Simulation summary

RPBE//rev-vdW-DF2 gives the RhCl(PF3)2* fragmentation step giving RhCl(PF3)* + PF3* on an Rh(111) slab (remark: this method puts whole depositions too far uphill) a reaction energy (each species adsorbed separately) of -0.46 eV.